- InGaZnO4 in a low-density amorphous state at 5.53 g/cm³, Zn atom (bonded to 4 O at 1.86 to 2.06 Å), defect-free quenched configuration #3: r2SCAN meta-GGA (remark: such values missed their lab check; a learned potential made the glass) ⁶⁷Zn quadrupolar coupling constant C_Q -28.0 MHz, asymmetry ηQ of the quadrupole coupling tensor 0.48